Calculated properties

formula & space group & case & theory & remark & result \\
\hline
an isolated pair of neutral F and Ge atoms & - & lowest electronic state found, head-on collision, by centre-of-mass energy & scalar-relativistic LDA & not checked against measurements & internuclear separation at closest approach for E = 1000 eV 0.4128 Å; internuclear separation at closest approach for E = 3000 eV 0.2691 Å \\
hafnium mononitride (HfN) & Fm-3m & Ru diffusion via vacancies, substitutional on the N site, paired with V_N & PBEsol on r²SCAN geometries & not checked against measurements & binding energy of the solute–vacancy pair (positive values mean binding) 0.04 eV \\
ruthenium aluminide (RuAl) & Pm-3m & Pt diffusion via vacancies, substitutional on the Al site, paired with an Al vacancy, chemical potentials limited by the elemental phases or spontaneous vacancy formation, competing compounds neglected & r2SCAN meta-GGA & this method missed its lab check; a lower, disordered structure isn't counted; a structure wasn't relaxed in its final electronic state; an upper bound; the vacancy wasn't relaxed in its final electronic state; diffusion in real samples may be far faster & activation energy of diffusion with equilibrium vacancies, Ru-rich 5.26 eV; activation energy of diffusion with equilibrium vacancies, Al-rich 6.68 eV \\
perovskite-structured BaTiO$_3$ & - & biaxially strained (001) film, ε = -1%, Cm structure, pseudocubic axes a$_{pc}$ ≤ b$_{pc}$ & PBEsol on r²SCAN+rVV10 geometries & this method missed its lab check; functionals give different space groups & high-frequency dielectric constant along a 6.17; clamped-ion permittivity along the b axis 6.17; optical permittivity ε$_∞$ along c 5.65 \\
wurtzite GaN carrying Mg on the cation sublattice at 2.08% site occupancy and O on the anion sublattice at 2.08% site occupancy & - & no applied stress, one SQS realization with cell contents Ga$_{47}$MgN$_{47}$O & DFT-LDA & not checked against measurements & v$_L$ along c at constant D 8.09 km s⁻¹ \\
θ-aluminum oxide & - & Al vacancy (VAl), charge -1, spin 1, on the Al site with 4 O at a mean 1.77 Å, about C2h symmetry, nucleus: O with 4 Al at 1.80 to 2.05 Å, 2.62 Å from the atom with the most spin, mean of 4 alike & HSE06 hybrid DFT & - & principal component of A(¹⁷O) with the smallest absolute value -0.78 MHz; oxygen-17 hyperfine interaction tensor eigenvalue with the middle absolute value -0.81 MHz; principal component of A(¹⁷O) with the largest absolute value -9.30 MHz; core-polarisation term of the isotropic ¹⁷O HFCC 2.17 MHz \\
aqueous equilibrium [SnCl3]⁻ + Cl⁻ ⇌ [SnCl4]²⁻ & - & - & ωB97M-V/SMD//B3LYP-D4 with 12 explicit outer waters & this method missed its lab check; the method's mean absolute error on like measurements is 1.8 log units; a species may have a lower form & decadic logarithm of the complexation constant at 25 °C -2.4; standard-state reaction Gibbs free energy (25 °C) 13.8 kJ/mol \\
Rh$_2$Si & Pnma & off-stoichiometric, +0.2 at.% Rh & PBEsol + transition-state theory with r²SCAN vibrations & the same calculation in r2SCAN missed its lab check on diffusion in compounds; a lower path may exist & E$_a$ of Rh net-transport diffusivity (not tracer) at 300 °C, ∥ c 3.72 eV; log10 of the mass-transport (non-tracer) diffusion coefficient of Rh along the c axis in cm²/s at 100 °C -50.1; log10 of the mass-transport (non-tracer) diffusion coefficient of Rh along the c axis in cm²/s at 300 °C -32.5; log10 of the mass-transport (non-tracer) diffusion coefficient of Rh along the c axis in cm²/s at 400 °C -27.6 \\
Ni$_4$YSi & Cmmm & with b the longer of the a and b axes & r2SCAN meta-GGA & - & lattice parameter a 5.0273 Å; lattice constant b 8.1213 Å; lattice parameter c 3.9089 Å \\
α-quartz silicon dioxide & P3$_2$21 & Ir incorporated on the Si sublattice (IrSi), net spin moment: 1 μB for charge -2, 2 μB for charge -3, metastable defect configuration for charge -2 & HISS & the spin is unsure; an unsure charge correction; this method missed its lab check & (−2/−3) triple acceptor level above the valence band 7.26 eV; (−2/−3) triple acceptor level below the conduction band 1.71 eV \\
half-Heusler BiNiMg & - & - & PBEsol + Boltzmann transport with electron-phonon scattering & the same calculation in r2SCAN missed its lab check & resistivity due to electron-phonon scattering at 295 K 9.68 micro-ohm cm; electron mean free path λ at 295 K, from the ρλ product and the phonon-limited resistivity 11.6 nm \\
Ta2N & P-3m1 & randomly placed Ta vacancies, 6.1 per 100 lattice sites, or 9% of the Ta sites, atoms at rest, averaged over directions & r²SCAN + Kubo-Greenwood on PBEsol geometries & not checked against measurements & residual resistivity ρ$_0$ 123 micro-ohm cm; residual resistivity per unit defect concentration 20 μΩ cm per % of sites \\
clean TiN(100) surface & - & reaction WCl5 → WCl4* + Cl*, A = 1.16 nm² per cell & optB88-vdW//r²SCAN+rVV10 & r2SCAN+rVV10 missed its lab check on barriers & barrier height measured from the adsorbed state 0.87 eV; energy of the transition state with respect to the separated reactants -4.47 eV \\
gaseous MgMe2 & - & name: dimethylmagnesium & binary-encounter-Bethe (BEB) theory on Hartree-Fock orbitals with an ωB97M-V threshold & not checked against measurements & electron-impact total ionization cross section (TICS) at 70 eV 9.50 Å²; electron-impact total ionization cross section (TICS) at 100 eV 8.92 Å²; electron-impact total ionization cross section (TICS) at 200 eV 6.72 Å²; electron-impact total ionization cross section (TICS) at 500 eV 3.79 Å²; electron-impact total ionization cross section (TICS) at 1000 eV 2.26 Å² \\
amorphous In-Ga-Zn oxide (In:Ga:Zn = 3:1:2) & - & O atom (of those within 4 Å) whose 1s level changes most at an O vacancy holding one H (charge -1; with two electrons trapped on metals) & r2SCAN meta-GGA & such values missed their lab check; a learned potential made the glass; most sites may ionize in a larger cell; some sites include a lasting rearrangement of the glass; most sites are probably less stable than at charge +1 & mean absolute ¹⁷O NQCC (C_Q) of 10 oxygen sites 3.81 MHz; ¹⁷O NMR quadrupolar coupling magnitude abs(C_Q), lowest of 10 sites 1.42 MHz; ¹⁷O NMR quadrupolar coupling magnitude abs(C_Q), highest of 10 sites 5.46 MHz; standard deviation (1σ) of the magnitude of the ¹⁷O quadrupolar coupling constant C_Q over 10 sites 1.43 MHz \\
elementary step CH$_2$CHO* + * → CHCHO* + H* on W(110) & - & - & RPBE//rev-vdW-DF2 & - & transition-state energy relative to the adsorbed reactant 0.47 eV \\
AlCl3 adsorbed on AlN(10-10) whose surface Al and N atoms each bind a single F and a single H, respectively & - & adsorbed without dissociation, 1.08/nm² & HSE06-D3//r²SCAN+rVV10 & not checked against measurements & energy of adsorption from half an isolated Al$_2$Cl$_6$ molecule -0.75 eV \\
an isolated pair of neutral Mn and Ge atoms & - & lowest electronic state found, the interaction energy over the bare nuclei's repulsion & scalar-relativistic r²SCAN & not checked against measurements & screening function φ(2 Å) -0.000266; screening function φ(2.2 Å) -0.000421 \\
initially clean amorphous HfO$_2$ with 2.5 O atoms per nm² each replaced by 2 Br & - & surface area of 1.20 nm² per cell & rev-vdW-DF2//r²SCAN+rVV10 & a rebuilt layer, which a real surface needn't reach; one patch of a glass that a learned potential made & vacuum level shift relative to the unmodified surface, referenced to the electrostatic potential deep in the slab 0.31 eV \\
amorphous indium-gallium oxide (1:1 In:Ga) & - & O atom (bonded to 1 In and 2 Ga; to 2 In and 2 Ga without the defect; 3.35 Å from the defect) at interstitial H (charge +1; as a hydroxyl; nearest metals In at 2.7 Å, In at 2.7 Å, Ga at 2.8 Å, In at 2.8 Å and In at 2.9 Å) & LAK on r²SCAN geometries & such values missed their lab check; a learned potential made the glass; includes a lasting rearrangement of the glass & ¹⁷O quadrupolar coupling constant C_Q 3.79 MHz \\
gas-phase dissociative ionization e⁻ + GeCl3(NEt2) → GeCl3⁺ + NEt2 + 2 e⁻ & - & - & ωB97M-V//ωB97X-D3(BJ) & not checked against measurements & thermochemical threshold E$_{th}$(0 K) 11.51 eV \\
Ba-substituted perovskite SrTiO$_3$ (4 Ba on Sr sites per 8 formula units) & - & one quasi-random cell, (001) film at -2% biaxial strain, space group P42mc, pseudocubic axes a ≤ b & PBEsol on r²SCAN+rVV10 geometries & not checked against measurements; for one orientation of the dopants & avg. Sr Born effective charge (BEC, aa component) 2.58 e; average Born dynamical charge of Sr along b 2.58 e; mean cc component of the Born effective charge tensor of Sr 2.63 e; avg. Ba Born effective charge (BEC, aa component) 2.73 e; average Born dynamical charge of Ba along b 2.73 e; mean cc component of the Born effective charge tensor of Ba 2.89 e \\
reaction Mo(N(CH3)2)3(NH2)* → Mo(N(CH3)2)3* + NH2* on Mo/N-terminated β-Mo2N(001) & - & - & rev-vdW-DF2 & this method puts whole depositions too far uphill & reaction energy with each species adsorbed separately -0.35 eV \\
Gd,Ce-codoped polar orthorhombic (Pca2_1) HfO$_2$ with Gd on 6.25% and Ce on 3.12% of the cation sites and compensating vacancies on 1.56% of the O sites & - & no applied stress, one SQS realization with cell contents Hf$_{29}$Gd$_2$CeO$_{63}$ & r²SCAN+rVV10 & not checked against measurements & ε$_∞$ (mean) 4.77 \\
CH3C(N)(O)N(a) → CH3C(N)N(a) + O(a) on the Cu(111) facet & - & - & RPBE//rev-vdW-DF2 & - & transition-state energy relative to the adsorbed reactant 0.20 eV \\
La/Ga co-doped CaTiO$_3$ perovskite (1 La replacing Ca and 1 Ga replacing Ti per 8 f.u.) & - & space group P1, single quasi-random configuration, relaxed stress-free cell, referred to pseudocubic axes a ≤ b ≤ c & PBEsol on r²SCAN+rVV10 geometries & not checked against measurements & avg. Ca Born effective charge (BEC, aa component) 2.46 e; average Born dynamical charge of Ca along b 2.53 e; mean cc component of the Born effective charge tensor of Ca 2.45 e; avg. La Born effective charge (BEC, aa component) 4.05 e; average Born dynamical charge of La along b 3.92 e; mean cc component of the Born effective charge tensor of La 4.38 e \\
O vacancy with added H near the amorphous Al$_2$O$_3$/amorphous InGa$_3$Zn$_2$O$_8$ interface & - & 1.2 Å deep in a-Al$_2$O$_3$, measured from interface 1 & HSE06 hybrid DFT & one site in one model & total spin magnetization in charge state 0 1 Bohr magnetons; nearest-neighbor distance of the H atom, to Al, charge state 0 1.681 Å; Q(H) from IAO analysis, charge state 0 -0.22 e; maximum on-site spin moment from Hirshfeld partitioning, on Ga, charge state 0 0.28 Bohr magnetons \\
amorphous gallium-zinc oxide (1:5 Ga:Zn) & - & Ga atom (neighbours O at 1.83, 1.83 and 1.87 Å; H at 1.61 Å; nearest metal Zn at 2.89 Å; 1.61 Å from the defect) at interstitial H (charge -1; as H on metal; nearest metals Ga at 1.6 Å, Zn at 2.0 Å, Zn at 2.8 Å, Zn at 2.9 Å and Zn at 3.1 Å) & r2SCAN meta-GGA & not checked against measurements; a learned potential made the glass; usually not the lowest form at this charge; includes a lasting rearrangement of the glass; without the cell's charged background, about 0.2 eV higher per unit of positive charge; with the core hole its sign may differ & Ga 1s XPS binding energy shift (initial-state approximation) referenced to the mean of all Ga sites in the defect-free film -0.12 eV; change in the atom's initial-state Ga 1s binding energy on introducing the defect -0.25 eV \\
H interstitial in an amorphous In-Ga mixed oxide (In:Ga = 3:1 by moles of metal) & - & N = 180 atoms, sample 5 & HSE06 (relaxed in HSE06) & a learned potential made the glass; the activation energy is too high, to judge by measurements; the highest saddle's energy is only estimated & percolation barrier for migration, referenced to the deepest site, charge +1 1.59 eV \\
reaction 3/2 [RhCl(CO)2]2(g) + 11/6 Si3H8(g) → Rh3Si4(s) + 3/2 SiCl2(g) + 6 CO(g) + 22/3 H2(g) & - & - & rev-vdW-DF2 & this method missed its lab check, putting depositions too far uphill & reaction energy (electronic) -1.45 eV; reaction Gibbs energy at 200 °C with all gaseous species at partial pressures of 1 bar -8.72 eV; reaction Gibbs energy at 300 °C with all gaseous species at partial pressures of 1 bar -10.08 eV; reaction Gibbs energy at 400 °C with all gaseous species at partial pressures of 1 bar -11.44 eV \\
reaction Ru(acac)2(CO)2* → Ru(acac)2(CO)* + CO* on Ru(0001) & - & acac: acetylacetonate & r²SCAN+rVV10//rev-vdW-DF2 & the same calculation in rev-vdW-DF2 missed its lab check & transition-state energy relative to the adsorbed reactant 0.24 eV; apparent activation barrier, referenced to the gas-phase reactant -3.46 eV \\
amorphous indium gallium zinc oxide with an atomic ratio of In:Ga:Zn = 4:1:1 & - & In atom (neighbours O at 2.12, 2.14, 2.18, 2.19, 2.20 and 2.28 Å; nearest metal In at 3.13 Å; 2.72 Å from the defect) at interstitial H (charge 0; as H on metal; nearest metals Zn at 1.7 Å, In at 2.7 Å, In at 2.7 Å, In at 2.8 Å and In at 3.0 Å) & r2SCAN meta-GGA & a learned potential made the glass; this form is never the stable one in HSE06 & spin-up minus spin-down s-electron count in the atomic PAW sphere -0.003 electrons; on-site p spin magnetisation within the PAW radius -0.003 electrons; net spin of d character in the atom's projector augmented-wave sphere -0.001 electrons \\